Calculated properties

Q: What does RPBE give for threefold-coordinated Si atom bonded to two N and one O, close to the Si4O5N2/Si(001) interface (1.9 Å into the amorphous Si4O5N2 from interface 1, total charge 0, reaction: Si• + H2S → Si-SH + H) (remark: one path at one site in one model; no saddle lies above both ends; not checked against measurements)?
A: The activation energy of the forward reaction is 0.74 eV and the reverse barrier is 0.00 eV.

Task: estimate the hybrid DFT (HSE06) result for interstitial H near the interface of SiO2 on relaxed Si0.5Ge0.5(001) (0.3 Å deep in Si0.5Ge0.5 from interface 1, bonded to 2 Si in the +1 charge state and to 1 Si in the -1 state) (remark: one site in one model; this method missed its lab check).
Answer: U_eff = E(q+1) + E(q−1) − 2E(q) at q = 0 -0.40 eV

Task: estimate the r²SCAN molecular dynamics result for the recoil ejection of F from the surface of TiN(111), with a full layer of F in the places of the next N (momentum imparted along the outward normal to F lying 0.02 Å below the uppermost atom and held to the surface by 3 F-Ti bonds, 0.93 nm² surface cell at 0 K) (remark: not checked against measurements).
Answer: estimated outward kinetic energy Ek retained by the fluorine atom after ejection by a recoil of 7.286 eV 0.38 eV and estimated outward kinetic energy Ek retained by the fluorine atom after ejection by a recoil of 9.295 eV 2.44 eV

Task: estimate the DFT (r2SCAN) result for polar orthorhombic (Pca21) HfO2 with Tm on 12.5% of the cation sites and compensating vacancies on 3.12% of the O sites (stress-free, one quasi-random Hf28Tm4O62 cell, uniform polarization reversal with the polar and spacer layers swapping roles) (remark: not checked against measurements).
Answer: switching barrier Eb 50.0 meV per formula unit, energy difference between the reversed and initial states at fixed dopant positions 37.5 meV per formula unit and Ps = ΔP/2 along the c axis 42.3 μC/cm2

Q: What does DFT (r2SCAN) give for the Ge-Li pair (Ge_Al–Li_Al) in Al1 N1 (charge -1, atom: Ge with 4 N at 1.82 to 1.90 Å, part of the defect)?
A: The net Bader charge on Ge in the ground state is 2.02 e.

Task: estimate the CCSD(T)//ωB97X-D3(BJ) result for the gas-phase dissociative electron attachment e⁻ + BCl2(dmae) → BCl2⁻ + dmae (dmae: 2-dimethylaminoethoxo) (remark: not checked against measurements).
Answer: thermodynamic threshold (T = 0 K) 5.08 eV

Q: What does scalar-relativistic MP2 give for an isolated neutral Os–Hg atom pair (lowest-energy electronic solution found, vs. two non-interacting atoms) (remark: not checked against measurements; lacks spin-orbit coupling, which matters here)?
A: The E_int at R = 1.2 Å is 139.1 eV, the E_int at R = 1.3 Å is 90.86 eV, the E_int at R = 1.4 Å is 59.72 eV, the E_int at R = 1.5 Å is 39.65 eV, the E_int at R = 1.6 Å is 26.65 eV and the E_int at R = 1.8 Å is 11.25 eV.

Task: estimate the RPBE+D4 result for Mn_Ni at the CSL interface between NiAl(110) and bilayer graphene (1 solute per 1.04 nm², 9:20 surface-cell coincidence, twist 30°, graphene strain 0.8% and -1.2%) (remark: the same calculation in r2SCAN missed its lab check; an idealized interface, with no sites tried inside the graphene).
Answer: ΔW_sep per solute atom (Rice-Wang), solute on the NiAl fracture surface, negative for embrittlement 0.03 eV

Task: estimate the HSE06 ΔSCF on r²SCAN+rVV10 geometries result for a surface O atom (bonded to H and Si, and to In of the adsorbate; donating an H bond to O; 0.3 Å below the adsorbate-free surface's top heavy atom) beside intact adsorbed InMe2Cl on OH-terminated α-cristobalite SiO2(101) bearing 4.9 single Si–OH groups per square nanometer (adsorption density 0.61 nm⁻²) (remark: its lab check passed, but had no case like this).
Answer: binding energy Eb of the oxygen 1s level with respect to the vacuum level of the surface without adsorbates (calibrated to one measured line) 538.99 eV and O 1s relative binding energy (substrate line set to zero) 1.03 eV

Q: What does RPBE//rev-vdW-DF2 give for the reaction Ru(acac)2(CO)2(g) + 25/3 O3(g) → Ru(s) + 12 CO2(g) + 7 H2O(g) (acac: acetylacetonate) (remark: this method missed its lab check, putting depositions too far uphill)?
A: The ΔE_rxn (electronic) is -63.59 eV, the reaction free energy at 200 °C with each gas at 1 bar is -69.69 eV, the reaction free energy at 300 °C with each gas at 1 bar is -71.00 eV and the reaction free energy at 400 °C with each gas at 1 bar is -72.29 eV.

Task: estimate the r²SCAN+rVV10 result for initially bare MgO(100) with 2.8 × 10¹⁴ O cm⁻² replaced by S (cell area 1.41 nm²) (remark: from a provisional projection).
Answer: ICOHP(S-Mg), mean for added S bonded to 4 Mg -1.62 eV and avg. S-Mg bond order from ICOBI, added S on 4 Mg 0.23

Task: estimate the hybrid DFT (HSE06) result for Al on Hf's site next to W on Hf's site in monoclinic HfO2 in P21/c (charge -1, spin 1, about C1 symmetry, nucleus: W with 7 O at 2.04 to 2.20 Å, part of the defect and with the most spin) (remark: transition-metal guests' couplings missed their lab check; much of the isotropic part may be the PAW potential's error; the PAW potential made test molecules' isotropic parts too large; the orbital term is left out, and may be large; the isotropic part lacks core polarization; in a test radical the isotropic part was over 25% off the all-electron value).
Answer: isotropic hyperfine parameter a for ¹⁸³W -181 MHz

Task: estimate the hybrid DFT (HSE06) result for the Ga-Ga pair (Ga_Sb–Ga_Sb) in Ga1 Sb1 (most stable geometry for each charge state) (remark: the pair may not be bound; an unsure charge correction; not checked against measurements).
Answer: defect relaxation volume in charge state -3 at EF = E_VBM -12.5 Å³ and relaxation volume in charge state -3 with the Fermi level at the conduction band minimum -86.1 Å³

Task: estimate the r²SCAN ΔSCF on r²SCAN+rVV10 geometries result for a surface Zn atom (bonded to 2 O, and to 2 F of the adsorbate; 0.2 Å above the adsorbate-free surface's top heavy atom) beside intact adsorbed MoF6 on bare (10-10) facet of hexagonal wurtzite ZnO (adsorption density 0.75 nm⁻²) (remark: its lab check passed, but had no case like this; at best metastable, as a reacted form is lower; a bond of the surface opens).
Answer: Zn 2p3/2 relative binding energy (substrate line set to zero) 0.99 eV, initial-state Zn 2p3/2 chemical shift referenced to the substrate signal 0.50 eV and ΔBE_final(Zn 2p3/2) vs. substrate peak 0.49 eV

Task: estimate the r²SCAN with a full core hole result for an O atom (of a hydroxyl; neighbours Ga at 1.87 Å (which has 4 O), Ga at 2.26 Å (5 O), In at 2.32 Å (6 O); H at 0.993 Å; 0.99 Å from the defect) at interstitial H (charge +1; as a hydroxyl; nearest metals Zn at 2.3 Å, Zn at 2.4 Å, Ga at 2.4 Å, Ga at 2.5 Å and In at 3.0 Å) in non-crystalline In–Ga–Zn oxide with [In]:[Ga]:[Zn] = 2:3:1 (1 eV smearing, energy calibration from the experimental ZnO peak position) (remark: such values missed their lab check; a learned potential made the glass).
Answer: onset energy of the oxygen K-edge NEXAFS spectrum at the 0.25 Mb level 533.81 eV, centre of gravity of the oxygen K-edge X-ray absorption spectrum over 528–548 eV 539.82 eV, 1st peak energy in O K-XANES (of 2 peaks) 536.5 eV and position of the 2nd of 2 oxygen K-edge absorption peaks 539.3 eV

Task: estimate the PBEsol + harmonic transition-state theory on rescaled r²SCAN geometries and vibrations result for He migration by the interstitial mechanism in Ni3Si in Pm-3m (under 1 bar of He, as if the solution stayed dilute and no compound formed) (remark: not checked against measurements).
Answer: log₁₀ of the permeability Φ (atoms m⁻¹ s⁻¹) at 100 °C -56.7, log₁₀ of the permeability Φ (atoms m⁻¹ s⁻¹) at 400 °C -23.8 and log₁₀ of the permeability Φ (atoms m⁻¹ s⁻¹) at 800 °C -8.5